DFT results

[r²SCAN] NiAs-type BaO (space group P63/mmc): E_form = -2.64 eV per atom [observed: BaO (Fm-3m): formation enthalpy = -558.2 kJ/mol, or -2.893 eV/atom (298 K)]